When ordered Fe3Al0.5Ga0.5Si2 [I4/mmm] is calculated with WC (remark: doubtful: it includes the strain energy of another functional's geometry), the alloy formation enthalpy from the P4/mmm parent compounds Fe3AlSi2 and Fe3GaSi2 is 0.492 meV per atom.